DFT results

When MgO (space group R3m) (same cell size and shape as ZnO) is calculated with DFT (PBEsol), the lowest ω_opt(Γ) (< 0 if imaginary) is 111.5 cm-1.